DFT results

We ran harmonic transition-state theory on rev-vdW-DF2 on the reaction Rh(C2H4)2(Cp)* → Rh(C2H4)2* + (Cp)* on Rh(111) precovered with 5.1 H per nm² (1.57 nm² cell) (remark: this method missed its lab check on clean surfaces' barriers; the path may rise further; any barrier to entering the layer is left out; only an estimate, as no saddle converged; may be too fast, as any rise to the separated fragments isn't counted) and found that its log10(reaction probability per collision from the gas) at 300 °C, site blocking by the layer ignored is 0.0.

When an unsupported (100) nanosheet comprising 8 cationic layers of t-Hf₀.₅Zr₀.₅O₂ (P42/nmc) (indexed on a 3.6 × 3.6 × 5.2 Å cell, Hf and Zr in alternate planes, with 3 × (O replaced by 2 F) on each face per 37 Å² cell) is calculated with PBEsol on r2SCAN+rVV10 geometries (remark: not checked against measurements; it may have no barrier to the lower form; only metastable), the abs. face-to-face vacuum-level offset is 0.09 eV.

When vacancy-assisted diffusion of substitutional titanium on tantalum sites in elemental tantalum (Ta) (Im3̄m) (path: the lowest for long-range travel) is calculated with GGA-PBEsol (remark: a rival form or path lies close; this method missed its lab check), the migration barrier at a hydrostatic volumetric strain of -1.5% is 0.740 eV, the migration barrier at a hydrostatic volumetric strain of +1.5% is 0.749 eV, the lowest migration barrier over all orientations under -2% biaxial strain in the (110) plane is 0.658 eV, the lowest migration barrier over all orientations under +2% biaxial strain in the (110) plane is 0.649 eV, the minimum hopping barrier among orientations at ε = -1% under uniaxial stress σ ∥ [100] is 0.740 eV and the minimum hopping barrier among orientations at ε = +1% under uniaxial stress σ ∥ [100] is 0.741 eV.

We ran r2SCAN+rVV10 on the reaction Si-O + HCl → Si-Cl + H-O of one molecule with one Si-O bond in Al₂SiO₅ in non-crystalline form (at one 1.63 Å bond picked as typical, with the attacked Si bonded to 4 O, and the leaving O to 2 Si at an angle of 137° to the bond, in the product) (remark: a learned potential made the glass; other bonds change too) and found that its d(Si–O) between the attacked and leaving atoms is 2.63 Å, its Si–Cl distance (attacked atom to the molecule's Cl) is 2.06 Å, its distance of the transferred hydrogen atom from the molecule's chlorine atom is 2.84 Å and its distance of the transferred hydrogen atom from the leaving oxygen atom is 0.97 Å.

We ran r2SCAN+rVV10 on a gain peak (mostly the umbrella of CH3 bonded to C) in the infrared difference spectrum (after less before, reacting groups only, field normal to the surface, 20 cm-1 line width) of the step O-H* + Hf(OiPr)4 → O-Hf(OiPr)3* + iPrOH on OH-terminated α-cristobalite SiO₂(101) with 4.9 single Si-OH groups per nm² (1.6 nm² cell) (remark: not checked against measurements; the product may have lower forms) and found that its integrated absorption intensity A gained per cell, as for one IR line of equal height is 13 km/mol.

We ran r²SCAN on Bi on C's site in ZrC (Fm-3m) (remark: not checked against measurements) and found that its dissolution energy of Bi with bulk Bi and diamond as reference states is 6.80 eV.

When the cleavage of the In–O bond by aqueous H₂PO₄⁻ in the In(OH)₂(H₂O)-OIn(OH)₂(H₂O) cluster model of In₂O₃ (3 further explicit waters, etchant at 1 mol/L, an alternative to the lowest path found, a path on which the metal first binds the new group) is calculated with LC-ωPBE-D3(BJ)/SMD//B3LYP-D4 (remark: this method missed its lab check; the metal has fewer neighbors than in many solids, so may react far more easily than its film; the metal may hold too few waters; ωB97M-V's barriers on metals are below measured ones; forms with a further bridge, which can be much lower, were left out), the Gibbs free energy barrier at 25 °C (largest rise from the reactants or any preceding minimum) is 53.8 kJ/mol.

When WC (P-6m2) (WC-type structure, under a constant hydrostatic pressure of 4 GPa, in shear on (0001) along [1-100], other stresses relaxed, stress and strain counted from the hydrostatic state) is calculated with GGA-PBEsol, the shear stress (true) at 1.4% applied shear strain is 4.62 GPa, the shear stress (true) at 3.5% applied shear strain is 11.5 GPa, the shear stress (true) at 7% applied shear strain is 22.3 GPa, the shear stress (true) at 10.5% applied shear strain is 31.7 GPa, the shear stress (true) at 14% applied shear strain is 37.4 GPa and the shear stress (true) at 15.8% applied shear strain is 38.3 GPa.